Simulation summary

crystal, symmetry, functional, remark, net moment [μB/atom]
Pd3Ag2HgTe2, Pmma, r2SCAN+rVV10, -, 0.0
MnCrS2, P-4m2, DFT-r2SCAN, -, 0.2
Ca3GdSb3, P213, DFT-r2SCAN, -, 0.0
C2H9N5Cl2, P21/c, r2SCAN+rVV10, -, 0.0
SmZnBi3, Pm-3m, r2SCAN+rVV10, 4f moments left out, 0.0
Pr2O2(CO3), Ama2, DFT-PBE, 4f moments left out, 0.0
Li2Mn3Si2O8, P1, DFT-PBE, -, 0.3
PaIrAl, P-62m, DFT-r2SCAN, -, 0.0
Ba2AuNbO6, I4/m, DFT-HSE06, -, 0.0
Mg2Zr7Pt, P4/mmm, DFT-r2SCAN, the magnetic order is undecided, 0.0
LuWO4, P-1, DFT-r2SCAN, -, 0.0
Ta4ReRu3, R-3m, DFT-PBE, -, 0.0
MgV4O5, I4/mmm, DFT-r2SCAN, -, 0.0
Tm3NiGe4, P-62c, DFT-PBE, 4f moments left out, 0.0
SrHgCl4, I41/a, r2SCAN+rVV10, -, 0.0
SrTa2O6, Pbcn, r2SCAN+rVV10, -, 0.0